Computed values

trigonal CsMnFeCl6 in No. 163 by MACE-MPA-0 (machine-learned potential) (remark: not the ground state) → transverse speed of sound in a polycrystal 1.639 km/s, elastic Debye temperature 170.9 K
hexagonal CdSe by rev-vdW-DF2 → transverse speed of sound in a polycrystal 1.560 km/s, elastic Debye temperature 170.2 K [measured: transverse speed of sound 1.54 km/s (single crystal, 300 K, piezoelectrically active shear mode), Debye temperature 181 K]
tetragonal NiPt5Cu4 in No. 123 by DFT-r2SCAN → transverse speed of sound in a polycrystal 2.152 km/s, elastic Debye temperature 303.1 K
TiCo7 in P-6m2 by DFT-PBEsol (remark: doubtful) → transverse speed of sound in a polycrystal 3.284 km/s, elastic Debye temperature 495.6 K
TiNi4 in R-3m by DFT-r2SCAN → transverse speed of sound in a polycrystal 2.745 km/s, elastic Debye temperature 406.7 K
triclinic Co2Cu2Ni in No. 2, P-1 ordering, 61% unlike pairs by EAM (force field) → transverse speed of sound in a polycrystal 2.750 km/s, elastic Debye temperature 407.7 K
tetragonal CoNi12Li3 in No. 123 by DFT-r2SCAN → transverse speed of sound in a polycrystal 3.105 km/s, elastic Debye temperature 470.9 K
orthorhombic Hf2ZnAl in No. 47 by DFT-HSE06 → transverse speed of sound in a polycrystal 2.237 km/s, elastic Debye temperature 281.3 K